Computed values

formula; symmetry; case; method; remark; result
chalcopyrite MgSiP2; I-42d; Ni substituting for Si, 1 in 16; AM05+U; -; "total magnetic moment per cell 1.997 μ_B; largest single-site spin moment (m_max) 0.901 μ_B"
pyrochlore Lu2Zr2O7; Fd-3m; -; r2SCAN meta-GGA; -; V/N 13 Å3/atom
Hf4GeC2Bi; P-6m2, hexagonal; neutral V_C center, 32-atom cell, from the pure elements; GGA-PBEsol; -; formation enthalpy 3.2 eV
ordered Ge1.5Si1.5N4; R3, rhombohedral; -; DD-RSH-CAM; -; "calculated largest energy gap near the Fermi level 5.332 eV; calculated energy of the lowest unoccupied state relative to the highest occupied state 5.332 eV"
La8SiBi5; I-4, tetragonal; neutral He_i center, 28-atom cell; GGA-PBEsol; -; near-Fermi-level density of states (DOS, window half-width ≈ 0.4 eV) 0.841 states/eV per atom
Y3CuAl3; P-1, triclinic; neutral V_Cu center, 28-atom cell, from the pure elements; HSE06 hybrid DFT; doubtful: it includes the strain energy of another functional's geometry; formation enthalpy 1.9 eV
RhAg7; Fm-3m, cubic; Zn_Ag center (next to 12 Ag), 3.57% Zn; r2SCAN meta-GGA; -; near-Fermi-level density of states (DOS, window half-width ≈ 0.4 eV) 0.384 states/eV per atom
Y2NiZn; -; film with its surfaces parallel to the (110) planes, about 10 Å thick; GGA-PBEsol; -; electron work function 3.3 eV
VIrAl2; Fm-3m, cubic; (110)-oriented surface, 4.3 Å film; DFT-LDA; doubtful; electron work function 4.6 eV
LaCuCdAs2; P3m1, trigonal; Zn_Cu center, 1 in 6; r2SCAN-L; doubtful: it includes the strain energy of another functional's geometry; ΔE_sub 0.2 eV
Cu8In3Sn; Cm; neutral In vacancy (next to 12 Cu, 1 In and 3 Sn), 36-atom cell, from the pure elements; BEEF-vdW; doubtful: it includes the strain energy of another functional's geometry; formation enthalpy 0.0 eV
In2Al2N3P; P3m1, trigonal; neutral P_In center (4-fold site), 32-atom cell; r2SCAN meta-GGA; -; "mean outward NN displacement Δr around the defect 0.145 angstrom; maximum host-atom displacement 0.490 angstrom"
ordered Hf0.75Ti0.25In0.5Al0.5; I4mm, tetragonal; -; r2SCAN meta-GGA; -; "near-Fermi-level density of states (DOS, window half-width ≈ 0.4 eV) 0.637 states/eV per atom; modulus of rigidity (Hill average) 60.81 GPa; E_VRH 154.3 GPa; enthalpy of mixing ΔH_mix from the P4/mmm end members Ti2InAl and Hf2InAl 4.851 meV/atom; Poisson's ratio (Hill) 0.269; longitudinal sound velocity vl (polycrystalline) 4.547 km/s"
ordered AlP0.6Sb0.4; Imm2, orthorhombic; (100)-oriented surface, 4.1 Å film; GGA-PBEsol; -; E_vac − E_VBM 5.6 eV
W2Ir9Pd; P4/mmm; Cu substituting for Pd, 1 in 4; r2SCAN meta-GGA; -; ΔE_sub -0.1 eV
CuBi; Pmma; sheet, 1 layer; DFT-LDA; -; E_f 0.1 eV/atom
Sr2Zn2Sb2O; P6_3/mmc, hexagonal; neutral V_O center, 42-atom cell; HSE06 hybrid DFT; -; "calculated largest energy gap near the Fermi level 1.172 eV; calculated energy of the lowest unoccupied state relative to the highest occupied state 1.172 eV"
ordered Hf0.25Zr0.75O2; I-42m, tetragonal; -; SevenNet-l3i5 (machine-learned potential); -; V/N 12 Å3/atom
Pd2AsTe; P-6m2, hexagonal; (11-20)-oriented surface, 7.9 Å film; HSE06 hybrid DFT; -; electron work function 4.9 eV
Fe3ZnC; Pm-3m; Au substituting for Zn, 1 in 8; GGA-PBEsol; -; "near-Fermi-level density of states (DOS, window half-width ≈ 0.4 eV) 0.845 states/eV per atom; spin polarization P close to the Fermi level -47.86 %; largest single-site spin moment (m_max) 1.478 μ_B"
Pt5Ag6; C2/m; (001) surface, 13.3 Å film; HSE06 hybrid DFT; -; calculated bandgap energy 0.0 eV
NbV5W4; P4/mmm, tetragonal; (110)-oriented surface, 4.3 Å film; HSE06 hybrid DFT; doubtful: it includes the strain energy of another functional's geometry; E_surf 3.1 J/m2
tetragonal germanium dioxide; -; (100)-oriented surface, 8.9 Å film; GGA-PBEsol; -; E_vac − E_CBM 6.2 eV
ordered Sn0.2Ge0.8; Cm, monoclinic; neutral V_Ge center (site 3 of 8), 30-atom cell, Ge-rich; MACE-MPA-0 (machine-learned potential); doubtful: a label or description may not fit the structure that was computed; formation enthalpy 1.0 eV
MnFe4Al3; P4/mmm, tetragonal; (110)-oriented surface, 4.0 Å film; HSE06 hybrid DFT; -; "near-Fermi-level density of states (DOS, window half-width ≈ 0.2 eV) 0.272 states/eV per atom; spin polarization P close to the Fermi level 20.11 %; largest single-site spin moment (m_max) 4.088 μ_B"
MnFeS2; P-4m2, tetragonal; 2D sheet, 2 layers; HSEsol; -; "near-Fermi-level density of states (DOS, window half-width ≈ 0.2 eV) 0.345 states/eV per atom; spin polarization P close to the Fermi level 97.26 %; largest single-site spin moment (m_max) 3.893 μ_B"
MgTi4InN2; P-6m2; (11-20) surface, 4.6 Å film; GGA-PBEsol; -; electron work function 3.6 eV
Ta3MoS7Se; R3m, rhombohedral; neutral V_Ta center (site 3 of 3), 36-atom cell; rev-vdW-DF2; -; near-Fermi-level density of states (DOS, window half-width ≈ 0.4 eV) 0.527 states/eV per atom
Ba3CaS4; Cmmm; -; GAM; -; E_f -1.8 eV/atom
Mg2La2Bi2O; I4/mmm, tetragonal; -; GGA-PBEsol; -; near-Fermi-level density of states (DOS, window half-width ≈ 0.4 eV) 0.469 states/eV per atom
BaAgSn; P2_13, cubic; (001)-oriented surface, 14.5 Å film; GGA-PBEsol; -; near-Fermi-level density of states (DOS, window half-width ≈ 0.2 eV) 0.608 states/eV per atom
ZrVAt6; P-31m; neutral Zr interstitial, 24-atom cell; r2SCAN+D3(BJ); -; maximum host-atom displacement 0.196 angstrom